{"formula": "InSb", "sg": "Cmcm", "case": "(010) biaxial strain, ε_∥ = +1%, ε_⊥ = 0", "xc": "DFT-LDA", "electronic DOS in a window of about ±0.4 eV centered on the Fermi energy [states/eV per atom]": 0.424}